| formula | system | method | remark | result |
|---|---|---|---|---|
| tetragonal (P42/nmc) Hf0.5Zr0.5O2 with Al on 6.25% of the cation sites and W on 3.12% of the cation sites | stress-free, one quasi-random Zr15Hf14Al2WO64 cell | r²SCAN+rVV10 | the tetragonal cell is distorted, and is tetragonal only on average | average volume per cation 33.37 Å^3 |
| titanium-doped ZrO$_2$ in the polar Pca2_1 phase, Ti on 6.25% of cation sites | (001) film, +3% biaxial strain, Zr$_{30}$Ti$_2$O$_{64}$ SQS cell, homogeneous polarization switching via Pbcm with O crossing the cation planes | r²SCAN+rVV10 | - | volume per cation at the transition state 33.80 Å^3; calculated band gap (at the transition state) 3.0 eV |
| non-polar orthorhombic (Pbcn) Hf0.5Zr0.5O2 with In on 12.5% of the cation sites and Ta on 12.5% of the cation sites | stress-free, one quasi-random Hf12Zr12In4Ta4O64 cell | r²SCAN+rVV10 | - | average volume per cation 36.58 Å^3 |
| HfO$_2$:Ba (3.12 cat%) in the monoclinic P21/c phase with compensating V_O on 1.56% of sites | epitaxially strained to the (001) plane of the polar phase at 0% biaxial strain, in its own lowest-energy orientation, single Hf$_{31}$BaO$_{63}$ SQS | r²SCAN+rVV10 | - | average volume per cation 34.26 Å^3; mean biaxial stress (tension positive) -0.7 GPa |
| zinc blende AlN with Er on 8.33% of the cation sites | stress-free, one quasi-random Al44Er4N48 cell | r²SCAN+rVV10 | - | average volume per cation 21.79 Å^3 |
| Hf$_{0.5}$Zr$_{0.5}$O$_2$:Y (6.25 cat%) in the monoclinic P21/c phase with compensating V_O on 1.56% of sites | epitaxially strained to the (111) plane of the polar phase at +2% biaxial strain, in its own lowest-energy orientation, single Hf$_{15}$Zr$_{15}$Y$_2$O$_{63}$ SQS | r²SCAN+rVV10 | - | average volume per cation 33.95 Å^3; mean biaxial stress (tension positive) -2.7 GPa |
| polar orthorhombic (Pca21) Hf0.5Zr0.5O2 with Sc on 6.25% of the cation sites and compensating vacancies on 1.56% of the O sites | (111) film at -2% biaxial strain, one quasi-random Hf15Zr15Sc2O63 cell, lowest unconstrained path found for polarization reversal in 32 formula units | r²SCAN+rVV10 | - | volume per cation at the transition state 33.23 Å^3; calculated band gap (at the transition state) 4.2 eV |
| antipolar orthorhombic (Pbca) HfO2 | clamped to the polar phase's (101) plane at +2% biaxial strain, in its own lowest orientation | r²SCAN+rVV10 | - | average volume per cation 33.75 Å^3; mean biaxial stress (tension positive) 8.8 GPa |
| Gd-doped, O-deficient tetragonal Hf$_{0.5}$Zr$_{0.5}$O$_2$ (P42/nmc) with Gd on 6.25% of cation sites and compensating vacancies on 1.56% of O sites | epitaxially strained to the (111) plane of the polar phase at +3% biaxial strain, in its own lowest-energy orientation, single Hf$_{15}$Zr$_{15}$Gd$_2$O$_{63}$ SQS | r²SCAN+rVV10 | the tetragonal cell is distorted, and is tetragonal only on average | average volume per cation 34.60 Å^3; mean biaxial stress (tension positive) 5.3 GPa |
| zinc blende Al$_{0.83}$Sc$_{0.17}$N with O on 12.5% of the anion sites and compensating vacancies on 4.17% of the cation sites | 0 GPa, Al$_{38}$Sc$_8$N$_{42}$O$_6$ quasirandom supercell, single configuration | r²SCAN+rVV10 | - | average volume per cation 21.73 Å^3 |
| substoichiometric polar Pca2_1 HfO$_2$ with uncompensated oxygen vacancies occupying 4.69% of the O sublattice | stress-free conditions, Hf$_{32}$O$_{61}$ computational cell, concerted polarization reversal of the whole cell via the tetragonal state | r²SCAN+rVV10 | - | volume per cation at the transition state 32.96 Å^3; calculated band gap (at the transition state) 1.4 eV |
| Hf$_{0.5}$Zr$_{0.5}$O$_2$ (polar orthorhombic Pca2₁) doped with Mn on 6.25% of the cation sublattice and charge-balanced by vacancies on 3.12% of O sites | unstressed, one Hf$_{15}$Zr$_{15}$Mn$_2$O$_{62}$ SQS, uniform polarization inversion, polar → tetragonal → reversed polar | r²SCAN+rVV10 | - | volume per cation at the transition state 33.50 Å^3; calculated band gap (at the transition state) 2.3 eV |
| AlN (wurtzite), Mg content 25% and Ta content 12.5% of cation sites | (0001)-oriented film at -2% biaxial strain, single Al$_{30}$Mg$_{12}$Ta$_6$N$_{48}$ special quasirandom structure | r²SCAN+rVV10 | - | average volume per cation 22.13 Å^3; c/a ratio 1.630; mean internal coordinate u 0.3788; mean biaxial stress (tension positive) -7.2 GPa |
| polar orthorhombic (Pca21) HfO2 with In on 3.12% of the cation sites and Ta on 3.12% of the cation sites | stress-free, one quasi-random Hf30InTaO64 cell, uniform polarization reversal through the tetragonal structure | r²SCAN+rVV10 | - | volume per cation at the transition state 33.25 Å^3; calculated band gap (at the transition state) 4.5 eV |
| wurtzite-structure Ga$_{0.75}$Sc$_{0.25}$N with 8.33% of its cation sites occupied by In | zero stress, one Ga$_{32}$Sc$_{12}$In$_4$N$_{48}$ SQS supercell, best unconstrained minimum-energy path found for switching 48 f.u. | r²SCAN+rVV10 | - | volume per cation at the transition state 25.10 Å^3; lattice parameter ratio c/a of the transition-state structure 1.593; calculated band gap (at the transition state) 2.3 eV |
| Ce-doped polar orthorhombic (Pca2_1) ZrO$_2$ with Ce on 6.25% of cation sites, the dopants filling adjacent cation planes normal to the polar phase's c axis in turn | stress-free Zr$_{30}$Ce$_2$O$_{64}$ supercell, uniform polarization switching through the Pbcm phase, oxygen passing through the cation planes | r²SCAN+rVV10 | - | volume per cation at the transition state 33.49 Å^3; calculated band gap (at the transition state) 2.4 eV |
| AlN (wurtzite), Ca content 8.33% and Sn content 8.33% of cation sites | 0 GPa, Al$_{40}$Ca$_4$Sn$_4$N$_{48}$ quasirandom supercell, single configuration | r²SCAN+rVV10 | - | average volume per cation 22.43 Å^3; c/a ratio 1.596; mean internal coordinate u 0.3830 |
| t-phase ZrO$_2$ (P42/nmc) doped with 3.12% Ga (cation-site basis) and 1.56% F (anion-site basis) | 0 GPa, Zr$_{31}$GaO$_{63}$F quasirandom supercell, single configuration | r²SCAN+rVV10 | - | average volume per cation 33.58 Å^3 |
| wurtzite-structure GaN with 33.3% of its cation sites occupied by Y | fully relaxed, one Ga$_{32}$Y$_{16}$N$_{48}$ SQS, uniform switching through the layered hexagonal (P6_3/mmc) structure | r²SCAN+rVV10 | - | volume per cation at the transition state 26.01 Å^3; lattice parameter ratio c/a of the transition-state structure 1.358; calculated band gap (at the transition state) 1.5 eV |
| Ca-doped, O-deficient tetragonal ZrO$_2$ (P42/nmc) with Ca on 6.25% of cation sites and compensating vacancies on 3.12% of O sites | epitaxially strained to the (001) plane of the polar phase at -2% biaxial strain, in its own lowest-energy orientation, single Zr$_{30}$Ca$_2$O$_{62}$ SQS | r²SCAN+rVV10 | - | average volume per cation 33.17 Å^3; mean biaxial stress (tension positive) -5.2 GPa |
| h-BN-like Al$_{0.75}$Sc$_{0.25}$N with 16.7% Ga substitution on the cation sublattice, layers constrained to be planar | epitaxially strained to the (0001) plane of the wurtzite phase at -3% biaxial strain, single Al$_{28}$Sc$_{12}$Ga$_8$N$_{48}$ SQS | r²SCAN+rVV10 | - | average volume per cation 20.62 Å^3; c/a ratio 1.552; mean biaxial stress (tension positive) -44.8 GPa |
| substoichiometric polar Pca2_1 HfO$_2$ with uncompensated oxygen vacancies occupying 1.56% of the O sublattice | (001) film at +2% biaxial strain, Hf32O63 cell, lowest unconstrained path found for polarization reversal in 32 formula units | r²SCAN+rVV10 | the saddle is unconfirmed | volume per cation at the transition state 34.21 Å^3; calculated band gap (at the transition state) 1.9 eV |
| Sc-doped AlN in the planar-constrained layered hexagonal phase (41.7% cation substitution, dopants sequentially filling neighboring (0001) planes) | variable-cell relaxation to zero stress, Al$_{28}$Sc$_{20}$N$_{48}$ supercell | r²SCAN+rVV10 | - | average volume per cation 22.54 Å^3; c/a ratio 1.209 |
| Al-doped, O-deficient tetragonal Hf$_{0.5}$Zr$_{0.5}$O$_2$ (P42/nmc) with Al on 6.25% of cation sites and compensating vacancies on 1.56% of O sites | epitaxially strained to the (111) plane of the polar phase at -3% biaxial strain, in its own lowest-energy orientation, single Hf$_{15}$Zr$_{15}$Al$_2$O$_{63}$ SQS | r²SCAN+rVV10 | the tetragonal cell is distorted, and is tetragonal only on average | average volume per cation 33.42 Å^3; mean biaxial stress (tension positive) -0.2 GPa |
| Pca2_1 HfO$_2$:(Al,Sc) with 3.12% Al and 3.12% Sc on the cation sublattice and 1.56% charge-compensating V_O on the O sublattice | zero stress, single Hf$_{30}$AlScO$_{63}$ SQS cell, homogeneous polarization switching with polar and spacer layers interchanged | r²SCAN+rVV10 | another path to the same state is lower | volume per cation at the transition state 35.06 Å^3; calculated band gap (at the transition state) 4.2 eV |
| AlN (wurtzite), Ca content 16.7% and V content 8.33% of cation sites | fully relaxed, one Al$_{36}$Ca$_8$V$_4$N$_{48}$ SQS, uniform switching through the layered hexagonal (P6_3/mmc) structure | r²SCAN+rVV10 | - | volume per cation at the transition state 21.56 Å^3; lattice parameter ratio c/a of the transition-state structure 1.259; calculated band gap (at the transition state) 0.2 eV |
| polar orthorhombic (Pca21) Hf$_{0.5}$Zr$_{0.5}$O$_2$ | (111)-oriented film at -1% biaxial strain, single Hf$_{16}$Zr$_{16}$O$_{64}$ special quasirandom structure | r²SCAN+rVV10 | - | average volume per cation 33.11 Å^3; d$_{polar}$, anion average, referenced to fluorite sites 0.295 Å; mean biaxial stress (tension positive) -4.1 GPa |
| Al-doped, O-deficient tetragonal ZrO$_2$ (P42/nmc) with Al on 6.25% of cation sites and compensating vacancies on 1.56% of O sites | epitaxially strained to the (001) plane of the polar phase at 0% biaxial strain, in its own lowest-energy orientation, single Zr$_{30}$Al$_2$O$_{63}$ SQS | r²SCAN+rVV10 | - | average volume per cation 33.55 Å^3; mean biaxial stress (tension positive) 0.6 GPa |
| polar orthorhombic (Pca21) Hf0.5Zr0.5O2 with Ti on 6.25% of the cation sites | (001) film at +3% biaxial strain, one quasi-random Hf15Zr15Ti2O64 cell, lowest unconstrained path found for polarization reversal in 32 formula units | r²SCAN+rVV10 | - | volume per cation at the transition state 34.82 Å^3; calculated band gap (at the transition state) 3.5 eV |
| germanium-doped ZrO$_2$ in the polar Pca2_1 phase, Ge on 3.12% of cation sites | unstressed, one Zr$_{31}$GeO$_{64}$ SQS, uniform polarization inversion, polar → tetragonal → reversed polar | r²SCAN+rVV10 | - | volume per cation at the transition state 33.99 Å^3; calculated band gap (at the transition state) 4.6 eV |
| Pca2_1 Hf$_{0.5}$Zr$_{0.5}$O$_2$:(Al,Ge) with 6.25% Al and 3.12% Ge on the cation sublattice and 1.56% charge-compensating V_O on the O sublattice | zero stress, single Zr$_{15}$Hf$_{14}$Al$_2$GeO$_{63}$ SQS, homogeneous polarization switching via Pbcm, O ions crossing the cation planes | r²SCAN+rVV10 | - | volume per cation at the transition state 32.29 Å^3; calculated band gap (at the transition state) 3.7 eV |
| Mg-doped, O-deficient tetragonal HfO$_2$ (P42/nmc) with Mg on 6.25% of cation sites and compensating vacancies on 3.12% of O sites | 0 GPa, Hf$_{30}$Mg$_2$O$_{62}$ quasirandom supercell, single configuration | r²SCAN+rVV10 | the tetragonal cell is distorted, and is tetragonal only on average | average volume per cation 32.85 Å^3 |